With BEEF-vdW, we obtain for Cu4Pt5W(101) (space group #123) (10.9 Å slab) a WF of 5.2 eV.

Calculations on the (010) surface of La3In2 (space group Immm) (11.1 Å film) with MACE-MPA-0 (machine-learned potential) yield a surface energy of 0.8 J/m2.

Calculations on Al4Co3(10-11) (space group #166) (3.4 Å slab) with PBEsol+DMFT yield a calculated VBM–CBM gap of 0.0 eV.

Calculations on chalcopyrite Ga0.5Al0.5As(110) (14.0 Å slab) with PBEsol yield an E_vac − E_CBM of 4.4 eV.

With r2SCAN, we obtain for a neutral Cu-on-Au antisite (site 3 of 3) in Ca6Au5Cu (space group C2/m) (36-atom cell) an average displacement of first-nearest-neighbor atoms away from the defect site of -0.001 angstrom and a maximum displacement of a host atom from its unrelaxed position of 0.052 angstrom.

With r2SCAN, we obtain for Si-site Sn in Ge5Si (space group #155) (1/8 substitution) a substitution energy of 0.3 eV.

With LDA, we obtain for BaCoSi2 (space group Pmmn) a N(E) within ~0.2 eV of EF of 0.545 states/eV per atom.

Calculations on BaZnGa (space group P63/mmc) with rev-vdW-DF2 (remark: doubtful: it includes the strain energy of another functional's geometry) yield a formation energy per atom of -0.3 eV/atom.

With HSE06, we obtain for Al2Ru3Ta (space group #123) a calculated VBM–CBM gap of 0.0 eV.

With r2SCAN+rVV10, we obtain for Ge substituting for Te in 2H-WTe2 (space group P63/mmc) (1 in 16) a substitution energy of 1.8 eV.

Calculations on AgBa2Sr(010) (space group #62) (11.1 Å slab) with HSEsol (remark: doubtful: it includes the strain energy of another functional's geometry) yield a surface energy of 0.4 J/m2.

Calculations on bct elemental tin(001) (space group #139) (21.9 Å slab) with HSE06 yield a N(E) within ~0.2 eV of EF of 0.448 states/eV per atom.

Calculations on AgAl4Ni3 (space group #115) with MACE-MPA-0 (machine-learned potential) yield a V/N of 13 Å3/atom.

With LDA, we obtain for ordered Ba0.25Sr0.75S (space group #194) a directional harmonic mean hole mass ⟨1/mh*⟩⁻¹ of 0.437 m_0.

Calculations on Co2CuNi(11-20) (space group #160) (4.9 Å slab) with r2SCAN yield a WF of 4.4 eV.

Calculations on the (11-20) surface of CaPuO4 (space group R-3m) (5.8 Å film) with HSE06 (remark: doubtful) yield a VBM depth below vacuum of 6.2 eV.

Calculations on Sb4SeTe5 (space group P2/m) with PET-OMat-S+D3(BJ) (machine-learned potential) yield a G_Hill of 15.45 GPa, a modulus of elasticity (Hill average) of 39.24 GPa and a Poisson's ratio νH in the Hill approximation of 0.270.

Calculations on Ga2Ru(001) (space group #70) (13.0 Å slab) with r2SCAN yield a WF of 4.4 eV.

With r2SCAN, we obtain for Pt2Cu3 (space group Pm) a N(E) within ~0.4 eV of EF of 0.527 states/eV per atom.

With LDA, we obtain for the (11-20) surface of NaLiBe2P2 (space group P-3m1) (9.1 Å film) a VBM depth below vacuum of 4.8 eV.

Calculations on CuHf5Pb3 (space group #193) with HSE06 yield a N(E) within ~0.4 eV of EF of 0.596 states/eV per atom.

Calculations on the (110) surface of Au3Ag2 (space group I4/mmm) (4.0 Å film) with HSE06 yield a N(E) within ~0.2 eV of EF of 0.196 states/eV per atom.

Calculations on GeIrPr(010) (space group #62) (4.4 Å slab) with GAM yield a magnetic moment of 0.9 μB per atom.

Calculations on the (010) surface of Mg3Zn3Ga2 (space group Cmcm) (10.2 Å film) with r2SCAN yield a WF of 3.7 eV.